Within r²SCAN+rVV10, Cu2LaKSb2S6 (space group Pmn2_1) is found to have a shear modulus of 23 GPa and a Young's modulus of 59 GPa.